Calculated properties

HISS+SOC predicts that LaCuO3 (R-3c) has a density of electronic states g(E) within roughly 0.4 eV on either side of the Fermi level of 0.167 states/eV per atom.